Computed values

1. β-Ga2O3 (C2/m) with V on 8.33% of the Ga sites (3.2×10²¹ cm⁻³), periodic array of neutral dopants, site beside 6 O, at the undoped r2SCAN lattice, no spin-orbit coupling: HSE06 on r2SCAN geometries (remark: not checked against measurements) mean energy of the lowest V d minority-channel level in the conduction band above the VB edge 6.26 eV, bottom of the lowest V d level in the minority-spin channel of the conduction band, relative to the valence band maximum 5.98 eV, top of the lowest minority-spin V d level in the conduction band above the valence band edge 6.39 eV, filling of the lowest minority-spin vanadium d level in the conduction band 0.0 %, PDOS weight on V of the lowest minority-spin V-d conduction-band level 77 %
2. BHCl adsorbate on Rh(100): RPBE//rev-vdW-DF2 (remark: the same calculation in rev-vdW-DF2 missed its lab check; some starts fell apart, so it may be short-lived) formation energy relative to BH3(g), HCl(g) and H2(g) -1.89 eV
3. Ga2O3 in the amorphous state, O atom (bonded to 3 Ga at 1.88 to 1.96 Å), defect-free quenched configuration #8: r2SCAN with semicore states (remark: such values missed their lab check; a learned potential made the glass) ¹⁷O QCC (C_Q) 3.25 MHz
4. ferroelectric Pca2_1 Hf0.5Zr0.5O2(001) film sandwiched between Mo(111) electrodes under short-circuit conditions, single-domain cation-ordered film of 8 cation layers, sharp interfaces, bcc Mo electrodes strained to the film lattice, P relative to cubic fluorite: r2SCAN+rVV10 (remark: this method missed its lab check; the electrode is strained by up to 6.3%; an electrode reconstructed; includes any change in the interface's bonding) n-type SBH difference between polarization states (away from minus toward the electrode) -1.10 eV, effective electrode screening length (λ_eff) -0.072 Å
5. GaN (P63mc, no. 186), knocked-on nitrogen atom, wurtzite-type, 192-atom supercell at 0 K, one trajectory, recoil atom 4-fold coordinated by Ga, launched with 29.7 eV along [-0.37 1 -0.63 0.32], 20° from head-on with a bonding partner, Ga atom 1.8 Å along the launch line and 0.7 Å off it: RPBE on r2SCAN geometries (remark: not checked against measurements) stored energy of the relaxed damage 6.97 eV
6. gaseous In(NH2)(NHtBu)2, name: amidobis(tert-butylamido)indium: binary-encounter-Bethe (BEB) theory on G0W0 levels//ωB97X-D3(BJ) (remark: not checked against measurements) total electron-impact ionization cross section at 70 eV 36.4 Å², total electron-impact ionization cross section at 100 eV 35.5 Å², total electron-impact ionization cross section at 200 eV 28.3 Å², total electron-impact ionization cross section at 500 eV 16.8 Å², total electron-impact ionization cross section at 1000 eV 10.2 Å²
7. chd adsorbed on Si/Ti-terminated Ti5Si3(0001), chd: 1,3-cyclohexadiene: RPBE//rev-vdW-DF2 (remark: the same calculation in rev-vdW-DF2 missed its lab check on binding energies; the program warned about an electronic state) adsorption Gibbs free energy ΔG_ads(T, p) at T = 200 °C and p = 10 Pa, harmonic approximation 0.50 eV, adsorption Gibbs free energy ΔG_ads(T, p) at T = 300 °C and p = 10 Pa, harmonic approximation 0.80 eV, adsorption Gibbs free energy ΔG_ads(T, p) at T = 400 °C and p = 10 Pa, harmonic approximation 1.09 eV
8. amorphous GaZnO_x (Ga/Zn = 1/2), O atom (neighbours Ga at 1.82 Å (which has 4 O), Zn at 1.92 Å (4 O), Zn at 1.94 Å (4 O)), defect-free, melt-quenched sample 3, broadened by 1 eV, energy scale aligned to the experimental peak of ZnO: LAK with a full core hole on r2SCAN geometries (remark: such values missed their lab check; a learned potential made the glass) oxygen K-edge XAS onset (0.25 Mb cross-section threshold) 532.06 eV, O K-edge XAS centroid (528–548 eV) 538.47 eV, energy position of peak 1 of 2 in the O K-edge X-ray absorption near-edge structure 536.9 eV, O K-edge absorption peak energy (2nd of 2 peaks) 543.5 eV
9. Cr-doped Al(111) with 0.25 ML Cr substituted in the surface layer: GGA-PBEsol (remark: the added element's arrangement is assumed) WF 4.2 eV
10. S monomer on Hf(0001): transition-state theory on RPBE with PBEsol's prefactor (remark: the same calculation in r2SCAN+rVV10 missed its lab check on barriers; the program warned about an electronic state; the slab's magnetism may be an artefact) rate constant k_hop(25 °C) per path, easiest direction 6.4e+07 s⁻¹, rate constant k_hop(100 °C) per path, easiest direction 5.8e+08 s⁻¹, rate constant k_hop(250 °C) per path, easiest direction 7.2e+09 s⁻¹, rate constant k_hop(400 °C) per path, easiest direction 2.9e+10 s⁻¹
11. •Si≡C3 center with O added close to the SiO2/4H-SiC{0001} interface of model 3, 0.7 Å deep in 4H-SiC, interface 1, Si-face (0001) 4H-SiC/SiO2: HISS (remark: one site in one model; the site was built around H, so may be tight; a lower structure may be missing; the passivant also bonds to other atoms; the defect moves or rebonds away from this site; not checked against measurements) oxygen binding energy (positive when bound, relative to the free atom) for a charge-conserving reaction at q = +1 3.19 eV, oxygen binding energy referenced to the isolated atom (εF = E_VBM of 4H-SiC, positive if favorable) 3.19 eV
12. SiCl4 adsorbed on Si-terminated CoSi2(111) precovered with 3.4 cyclopentadienyl (Cp) per nm², simulation cell of 1.49 nm² in the surface plane: rev-vdW-DF2 (remark: this method missed its lab check on clean surfaces; the search may have missed a lower arrangement of the layer; the clean surface's cell may differ in width) ΔΔE_ads vs. clean surface (positive = weaker binding) -0.02 eV
13. bare Cu(100), ordered monolayer of the thiol C6HF5S (R-SH → RS* + ½ H2, R = pentafluorophenyl): BEEF-vdW on rev-vdW-DF2 geometries (remark: this kind of calculation missed its lab check; without the metal adatoms that real thiolates bind) grafting density giving the lowest per-molecule energy (of 2.63, 3.16 and 3.94) 3.94 molecules/nm²
14. In2O3 (Ia-3) with Ta on 1.56% of the In sites (4.8×10²⁰ cm⁻³), periodic array of neutral dopants, site beside 6 O, at the undoped r2SCAN lattice, site symmetry 2, no spin-orbit coupling: TASK on r2SCAN geometries (remark: not checked against measurements; another form is close in energy, and other methods may prefer it) zone-folding-corrected Fermi velocity ratio vF(doped)/vF(undoped band) 0.99, Bloch spectral weight of the unfolded band at the Fermi level EF 98 %, proportion of the band's wavefunction weight on Ta sites at E = EF 0.5 %, projection of the pristine host band onto the atom the dopant replaces, at the Fermi surface 0.9 %
15. AlTi (P4/mmm, no. 123), L1_0, shear on (110) along [1-10] with the remaining stress components relaxed to zero: r²SCAN (remark: run without spin, though a magnetic state lies lower at the highest stress) ΔV/V0 at shear strain γ = 21% 0.3 %, ΔV/V0 at shear strain γ = 22.5% 0.3 %, ΔV/V0 at shear strain γ = 24.5% 0.4 %, ΔV/V0 at shear strain γ = 28% 0.5 %
16. aniline adsorbed on fluorinated bixbyite In2O3(111), with 10.1 F per nm², adsorbed without dissociation, 0.56/nm²: rev-vdW-DF2//r2SCAN+rVV10 (remark: not checked against measurements; one of several forms of this termination; a bond of the surface opens) electronic adsorption energy ΔE_ads, exothermic negative -1.54 eV